DFT results

We ran HISS on In substituting for Hf near the a-HfO$_2$/a-In$_3$GaZn$_2$O$_8$ interface (layer: amorphous HfO$_2$, distance from interface 2: 2.1 Å, bonded atoms: 7 O) (remark: one site in one model; a metastable level in HSE06; the same calculation in HSE06 missed its lab check) and found that its Fermi level above the amorphous In$_3$GaZn$_2$O$_8$ VBM at which charge states 0 and -1 have equal formation energy is 1.06 eV.